Relaxed structures from a DFT study of Ag on Zn's site at the intrinsic stacking fault on (111) in ZnS (F-43m)

They can include metastable forms and reference structures, such as a clean host or a free molecule. Learned potentials proposed many of the starting structures, and made any amorphous part.

A guest at one site (AgS96Zn95, charge -1), relaxed in r2SCAN:
192
Lattice="11.4345 -6.6017 0 0 13.2034 0 0 0 24.9151" pbc="T T T"
Zn 0.008 0.004 0.009
Zn 3.805 0.004 0.009
Zn 1.906 3.293 0.009
S 5.724 -3.302 2.326
S 9.534 -3.303 2.322
S 7.627 -0.005 2.326
S 5.713 3.298 2.322
S 9.523 3.3 2.326
S 0.002 6.607 2.326
S 3.81 6.607 2.326
S 7.62 6.597 2.326
S 1.906 9.908 2.322
S 3.831 -0.011 2.363
S 1.906 3.322 2.362
S 11.416 6.591 2.363
Zn 7.629 -4.405 3.091
Zn 1.906 -1.095 3.099
Zn 5.73 -1.107 3.114
Zn 9.535 -1.103 3.091
Zn 0.006 2.198 3.099
Zn 3.807 2.198 3.099
Zn 7.618 2.197 3.091
Zn 1.906 5.515 3.113
Zn 5.712 5.498 3.091
Zn 9.517 5.495 3.114
Zn 0 8.809 3.091
Zn 3.812 8.809 3.091
S 7.626 -4.403 5.434
S 1.906 -1.102 5.444
S 9.532 -1.101 5.434
S -0.001 2.201 5.444
S 3.813 2.201 5.444
S 7.621 2.199 5.434
S 5.715 5.5 5.434
S 0 8.805 5.434
S 3.812 8.805 5.434
S 5.726 -1.105 5.452
S 1.906 5.51 5.452
S 9.521 5.497 5.452
Zn 9.53 -5.503 6.213
Zn 3.813 -2.2 6.213
Zn 7.631 -2.205 6.215
Zn 1.906 1.1 6.212
Zn 5.717 1.099 6.213
Zn 9.529 1.1 6.205
Zn 0.002 4.401 6.213
Zn 3.811 4.401 6.213
Zn 7.616 4.397 6.215
Zn 1.906 7.711 6.215
Zn 5.718 7.702 6.205
Zn 0 11.004 6.213
S 9.529 -5.501 8.549
S 3.812 -2.201 8.549
S 1.906 1.1 8.549
S 5.718 1.1 8.549
S 9.529 1.1 8.542
S 0 4.402 8.549
S 3.812 4.402 8.549
S 7.621 4.4 8.55
S 5.718 7.702 8.542
S 0 11.002 8.549
S 7.626 -2.202 8.55
S 1.906 7.705 8.55
Zn 5.718 -3.302 9.328
Zn 9.531 -3.302 9.333
Zn 0 0 9.33
Zn 3.812 0 9.33
Zn 7.625 0 9.328
Zn 1.906 3.301 9.33
Zn 5.716 3.3 9.333
Zn 9.529 3.299 9.328
Zn -0.001 6.603 9.328
Zn 3.813 6.603 9.328
Zn 7.622 6.602 9.328
Zn 1.906 9.905 9.333
S 9.528 -3.3 11.667
S 0.001 0 11.665
S 3.812 0 11.665
S 7.625 0.002 11.663
S 11.433 0 11.663
S 1.906 3.301 11.665
S 5.719 3.301 11.667
S 9.53 3.299 11.663
S 3.814 6.602 11.663
S 7.622 6.604 11.663
S 1.906 9.901 11.667
S 5.716 9.901 11.663
Zn 7.619 -2.198 12.45
Zn 7.627 4.403 12.45
Zn 1.906 7.697 12.45
Zn 9.529 -5.502 12.454
Zn 3.813 -2.2 12.454
Zn 1.906 1.1 12.457
Zn 5.718 1.099 12.454
Zn 9.529 1.1 12.459
Zn 0.001 4.402 12.454
Zn 3.811 4.402 12.454
Zn 5.718 7.702 12.459
Zn 0 11.003 12.454
S 9.531 -5.5 14.782
S 3.81 -2.2 14.782
S 7.612 -2.194 14.778
S 1.906 1.1 14.785
S 5.716 1.102 14.782
S 9.529 1.1 14.79
S 0 4.399 14.782
S 3.813 4.399 14.782
S 7.635 4.408 14.777
S 1.906 7.689 14.778
S 5.718 7.702 14.79
S 0.002 11.003 14.782
Zn 5.712 -3.299 15.578
Zn 9.518 -3.294 15.557
Zn 0.001 0.001 15.58
Zn 3.811 0.001 15.58
Zn 7.619 0.004 15.578
Zn 1.906 3.3 15.58
Zn 5.729 3.308 15.557
Zn 9.534 3.303 15.578
Zn 0 6.596 15.578
Zn 3.813 6.596 15.578
Zn 7.628 6.605 15.578
Zn 1.906 9.89 15.557
S 9.506 -3.287 17.87
S 0.006 0.004 17.897
S 3.806 0.004 17.897
S 7.615 0.007 17.902
S 11.433 -0.01 17.902
S 1.906 3.294 17.897
S 5.741 3.314 17.87
S 9.539 3.305 17.902
S 3.814 6.591 17.902
S 7.632 6.608 17.902
S 1.906 9.876 17.87
S 5.708 9.906 17.902
Zn 7.62 -4.392 18.686
Zn 11.412 -4.388 18.684
Zn 5.704 -1.092 18.693
Zn 9.519 -1.102 18.686
Zn 3.834 2.214 18.684
Zn 7.627 2.21 18.686
Zn 1.906 5.486 18.693
Zn 5.728 5.5 18.686
Zn 9.543 5.509 18.693
Zn 0.007 8.794 18.686
Zn 3.806 8.794 18.686
Zn 1.906 12.077 18.685
S 11.312 -4.33 20.961
S 5.71 -1.096 21.02
S 9.506 -1.081 21.013
S 7.652 2.211 21.013
S 11.43 2.171 21.013
S 3.935 2.272 20.961
S 1.906 5.492 21.02
S 5.741 5.521 21.013
S 9.537 5.506 21.02
S 3.817 8.773 21.013
S 7.595 8.813 21.013
S 1.906 11.962 20.961
Zn 9.521 -5.481 21.777
Zn 7.613 -2.194 21.785
Zn 11.414 -2.203 21.777
Ag 1.906 1.101 21.807
Zn 5.726 1.12 21.777
Zn 9.529 1.1 21.794
Zn 3.833 4.398 21.777
Zn 7.634 4.407 21.785
Zn 1.906 7.69 21.785
Zn 5.718 7.702 21.794
Zn 0.014 10.986 21.777
Zn 3.799 10.986 21.777
S 3.817 -2.197 24.126
S 7.627 -2.202 24.128
S 5.717 1.095 24.126
S 9.529 1.1 24.134
S 0.006 4.404 24.126
S 3.807 4.404 24.126
S 7.62 4.399 24.128
S 11.43 4.404 24.126
S 1.906 7.706 24.128
S 5.718 7.702 24.134
S 9.53 7.696 24.126
S 1.906 1.1 24.297
Zn 5.715 -3.296 24.895
Zn 9.54 -3.307 24.888
Zn 7.618 0 24.895
Zn 5.708 3.295 24.888
Zn 9.532 3.305 24.895
Zn 0.003 6.597 24.895
Zn 3.81 6.597 24.895
Zn 7.629 6.602 24.895
Zn 1.906 9.914 24.888

A guest at one site (AgS96Zn95, charge -1), relaxed in r2SCAN:
192
Lattice="11.4345 -6.6017 0 0 13.2034 0 0 0 24.9151" pbc="T T T"
Ag 0 0.001 0.004
S 5.72 -3.302 2.325
S 9.534 -3.298 2.324
S 3.811 -0.005 2.324
S 7.623 0.001 2.331
S 1.901 3.304 2.324
S 5.714 3.3 2.325
S 9.524 3.305 2.324
S 0 6.606 2.325
S 3.811 6.603 2.331
S 7.623 6.597 2.324
S 1.91 9.906 2.324
S 0 0.001 2.494
Zn 7.633 -4.406 3.086
Zn 1.899 -1.095 3.121
Zn 5.712 -1.099 3.093
Zn 9.531 -1.104 3.093
Zn 0 2.193 3.121
Zn 3.801 2.196 3.086
Zn 7.626 2.206 3.093
Zn 1.903 5.498 3.093
Zn 5.722 5.503 3.093
Zn 9.536 5.506 3.121
Zn 0 8.815 3.086
Zn 3.809 8.807 3.093
S 7.627 -4.403 5.434
S 5.721 -1.104 5.439
S 9.531 -1.094 5.439
S 3.807 2.199 5.434
S 7.617 2.2 5.439
S 1.904 5.508 5.439
S 5.713 5.498 5.439
S 0 8.808 5.434
S 3.817 8.802 5.439
S 1.924 -1.11 5.475
S 0 2.223 5.475
S 9.51 5.491 5.475
Zn 9.534 -5.504 6.211
Zn 3.823 -2.207 6.225
Zn 7.629 -2.203 6.204
Zn 1.901 1.098 6.211
Zn 5.712 1.098 6.204
Zn 9.529 1.107 6.204
Zn 0 4.416 6.225
Zn 3.806 4.399 6.204
Zn 7.611 4.395 6.225
Zn 1.906 7.709 6.204
Zn 5.723 7.699 6.204
Zn 0 11.009 6.211
S 7.625 -2.2 8.547
S 5.716 1.099 8.547
S 9.528 1.103 8.547
S 3.809 4.401 8.547
S 1.906 7.705 8.547
S 5.719 7.701 8.547
S 9.527 -5.5 8.556
S 3.819 -2.204 8.563
S 1.907 1.102 8.556
S 0 4.411 8.563
S 7.615 4.397 8.563
S 0 11.002 8.556
Zn 5.725 -3.304 9.332
Zn 9.53 -3.3 9.329
Zn 0 0.001 9.328
Zn 3.812 0 9.329
Zn 7.623 0.001 9.324
Zn 1.905 3.302 9.329
Zn 5.71 3.297 9.332
Zn 9.528 3.302 9.329
Zn 0 6.611 9.332
Zn 3.811 6.603 9.324
Zn 7.623 6.602 9.329
Zn 1.907 9.904 9.329
S 5.72 -3.302 11.671
S 9.528 -3.3 11.669
S 0 0.001 11.669
S 3.812 0.001 11.669
S 7.623 0.001 11.665
S 1.907 3.302 11.669
S 5.714 3.3 11.671
S 9.529 3.301 11.669
S 0 6.606 11.671
S 3.811 6.602 11.665
S 7.622 6.603 11.669
S 1.906 9.902 11.669
Zn 3.812 -2.2 12.448
Zn 0 4.402 12.448
Zn 7.622 4.402 12.448
Zn 9.529 -5.501 12.452
Zn 7.624 -2.198 12.454
Zn 1.906 1.101 12.452
Zn 5.718 1.099 12.454
Zn 9.527 1.101 12.454
Zn 3.81 4.403 12.454
Zn 1.908 7.703 12.454
Zn 5.716 7.701 12.454
Zn 0 11.004 12.452
S 9.529 -5.501 14.786
S 3.809 -2.198 14.782
S 7.622 -2.199 14.789
S 1.906 1.101 14.786
S 5.719 1.101 14.788
S 9.528 1.1 14.788
S 0 4.399 14.782
S 3.812 4.403 14.788
S 7.625 4.403 14.782
S 1.906 7.702 14.788
S 5.716 7.703 14.788
S 0 11.004 14.786
Zn 5.713 -3.298 15.567
Zn 9.529 -3.3 15.57
Zn 0 0.001 15.573
Zn 3.811 0 15.57
Zn 7.623 0.001 15.578
Zn 1.905 3.302 15.57
Zn 5.721 3.304 15.567
Zn 9.528 3.302 15.57
Zn 0 6.598 15.567
Zn 3.811 6.602 15.578
Zn 7.623 6.602 15.57
Zn 1.906 9.904 15.57
S 5.706 -3.293 17.891
S 9.528 -3.302 17.895
S 0 0.001 17.897
S 3.81 0.002 17.895
S 7.623 0.001 17.905
S 1.906 3.3 17.895
S 5.729 3.308 17.891
S 9.531 3.302 17.895
S 0 6.589 17.891
S 3.811 6.602 17.905
S 7.624 6.604 17.895
S 1.904 9.904 17.895
Zn 7.612 -4.394 18.669
Zn 1.905 -1.099 18.692
Zn 5.712 -1.096 18.69
Zn 9.528 -1.105 18.69
Zn 0 2.2 18.692
Zn 3.823 2.208 18.669
Zn 7.628 2.204 18.69
Zn 1.906 5.496 18.69
Zn 5.722 5.506 18.69
Zn 9.53 5.503 18.692
Zn 0 8.79 18.669
Zn 3.806 8.805 18.69
S 7.6 -4.387 20.982
S 1.9 -1.096 21.009
S 5.709 -1.093 21.014
S 9.527 -1.11 21.014
S 0 2.194 21.01
S 3.835 2.215 20.982
S 7.633 2.205 21.014
S 1.907 5.492 21.014
S 5.726 5.509 21.014
S 9.535 5.506 21.01
S 0 8.776 20.982
S 3.802 8.807 21.014
Zn 9.506 -5.488 21.797
Zn 3.798 -2.192 21.805
Zn 7.613 -2.201 21.798
Zn 1.928 1.114 21.797
Zn 5.721 1.111 21.798
Zn 9.535 1.093 21.798
Zn 0 4.386 21.805
Zn 3.821 4.4 21.798
Zn 7.637 4.41 21.805
Zn 1.899 7.695 21.798
Zn 5.713 7.712 21.798
Zn 0 10.978 21.797
S 9.406 -5.43 24.073
S 3.803 -2.195 24.132
S 7.6 -2.18 24.126
S 5.746 1.112 24.126
S 9.523 1.071 24.126
S 2.028 1.172 24.073
S 0 4.393 24.132
S 3.835 4.421 24.126
S 7.631 4.407 24.132
S 1.911 7.673 24.126
S 5.689 7.713 24.126
S 0 10.862 24.073
Zn 5.707 -3.294 24.897
Zn 9.507 -3.303 24.889
Zn 3.819 0.021 24.89
Zn 7.623 0.001 24.906
Zn 1.927 3.299 24.89
Zn 5.728 3.308 24.897
Zn 9.542 3.285 24.89
Zn 0 6.59 24.897
Zn 3.811 6.602 24.906
Zn 7.615 6.622 24.889
Zn 1.892 9.887 24.89
